First-principles data

| Formula | Case | Functional | Remark | Shortest Cl–H distance between the molecule and the surface (Cl in the molecule, H in the surface) [angstrom] | Shortest Zr–O distance between the molecule and the surface (Zr in the molecule, O in the surface) [angstrom] | Shortest zirconium–sulfur distance, from the molecule to an inhibitor [angstrom] | z(Zr, precursor) − z(top heavy atom, undisturbed layer) [angstrom] | net Bader charge of the adsorbed molecule [e] |
|---|---|---|---|---|---|---|---|---|
| a-HfO2 with a surface OH coverage of 6.7 per nm² | ZrCl4 adsorbed on a full inhibitor layer of butanethiol (bound by BuSH + OH* → C4H9S* + H2O; 3.3 per nm²), A = 1.19 nm² per cell | r²SCAN+rVV10 | one patch of a glass that a learned potential made | 2.20 | 2.51 | 2.63 | -2.6 | -0.18 |